Simulation summary

DFT-PBEsol predicts that rhombohedral Cu3NbSeTe3 [R3m] has a direction-averaged hole mass m_h (harmonic mean) of 0.361 m₀, a Voigt–Reuss–Hill shear modulus of 24.18 GPa, an E_VRH of 59.80 GPa, an elastic tensor component C11 of 75.18 GPa and an elastic tensor component C12 of 24.27 GPa.

DFT (r2SCAN) predicts that Cd4SSe2Te [P-4m2] (+0.5% uniaxial strain along [001]) has a direction-averaged hole mass m_h (harmonic mean) of 0.253 m₀, a ΔE vs. the undeformed cell of 0.020 meV atom⁻¹ and a σ_uniaxial (tensile > 0) of 0.117 GPa.

WC gives trigonal HgMg5S4Se2 [P3m1] (-4.5% biaxial strain in the (11-20) plane) a direction-averaged hole mass m_h (harmonic mean) of 0.551 m₀, a ΔE vs. the undeformed cell of 14.76 meV atom⁻¹ and an average in-plane stress (tensile positive) of -1.763 GPa.

r²SCAN+D3(BJ) gives stibnite antimony trisulfide [Pnma] a direction-averaged hole mass m_h (harmonic mean) of 0.652 m₀.

r²SCAN+D3(BJ) gives tetragonal NbO5V [P4/nmm] a direction-averaged hole mass m_h (harmonic mean) of 2.266 m₀.

vdW-DF-cx gives orthorhombic BaHf2O6Pb [Pmm2] (+6.75% shear strain between [001] and [010]) (remark: doubtful) a direction-averaged hole mass m_h (harmonic mean) of 1.585 m₀.

HSEsol predicts that triclinic C10H8Cl2CuI2N2 [P-1] (+1% uniaxial strain along [100]) has a direction-averaged hole mass m_h (harmonic mean) of 1.538 m₀ and a largest on-site spin moment of 0.659 μB.

As measured, ZnSe (F-43m) has a hole mass of 0.6 m_e (density-of-states). GLLB-SC gives wurtzite ZnSe [P63mc] a direction-averaged hole mass m_h (harmonic mean) of 0.292 m₀.

TASK gives monoclinic Be2Ge2P3Sb [C2] a direction-averaged hole mass m_h (harmonic mean) of 0.210 m₀.

DFT (LDA) predicts that MgHCl [P63/mmc] (+0.75% biaxial strain in the (11-20) plane) has a direction-averaged hole mass m_h (harmonic mean) of 0.738 m₀.

OFR2 predicts that PbCdSTe [R3m] (remark: doubtful: the gap is so narrow that the bands may be inverted) has a direction-averaged hole mass m_h (harmonic mean) of 0.334 m₀.

DFT-PBEsol gives B2 strontium oxide (at 10 GPa) (remark: doubtful) a direction-averaged hole mass m_h (harmonic mean) of 0.746 m₀.

r²SCAN+rVV10 gives monoclinic C2H2N6O4 [P2_1/c] (at 2 GPa) (remark: doubtful) a direction-averaged hole mass m_h (harmonic mean) of 4.949 m₀.

Experiment gives unstrained TiO2 (anatase, I41/amd) a hole mass of 0.8 m_e. GFN1-xTB (tight binding) gives ramsdellite titanium dioxide (+3% uniaxial strain along [010]) a direction-averaged hole mass m_h (harmonic mean) of 1.241 m₀, a ΔE vs. the undeformed cell of 6.641 meV atom⁻¹ and a σ_uniaxial (tensile > 0) of 7.069 GPa.

rSCAN predicts that CsRbTeSe [P3m1] has a direction-averaged hole mass m_h (harmonic mean) of 1.815 m₀.

r²SCAN+rVV10 gives MgCd3SSe3 [P3m1] a direction-averaged hole mass m_h (harmonic mean) of 0.367 m₀.

HSE06+D3 gives monoclinic C10H10F6ClN2P [C2/m] (remark: doubtful) a direction-averaged hole mass m_h (harmonic mean) of 7.555 m₀.

DFT (r2SCAN) gives YGaSe3 [Pnma] a direction-averaged hole mass m_h (harmonic mean) of 0.409 m₀.

DFT (LDA) gives CaS2 [C2/c] (remark: doubtful) a direction-averaged hole mass m_h (harmonic mean) of 0.972 m₀.

SCAN gives a sheet of SSeSn2 a direction-averaged hole mass m_h (harmonic mean) of 0.151 m₀.

DFT (LDA) predicts that monoclinic S5TeZn6 [C2] has a direction-averaged hole mass m_h (harmonic mean) of 0.311 m₀.

OFR2 gives tetragonal Be2Cd3SSe4 [I-4m2] (+3% biaxial strain in the (001) plane, other dimensions held) a direction-averaged hole mass m_h (harmonic mean) of 0.320 m₀.

rVV10 gives CdTiN2 [P3m1] a direction-averaged hole mass m_h (harmonic mean) of 0.382 m₀.

LAK gives hexagonal lanthanum oxide [P-3m1] (+1% uniaxial strain along [11-20]) (remark: doubtful) a direction-averaged hole mass m_h (harmonic mean) of 2.137 m₀.